With HSE06@PBE, we obtain for In3AlO6 [Cm] (at 4 GPa) a calculated direct gap E_g,dir of 3.250 eV.
With GW (G0W0@PBE), we obtain for GaAl2AsSb2 [Imm2, No. 44] (external pressure of 6 GPa) a calculated direct gap E_g,dir of 1.607 eV.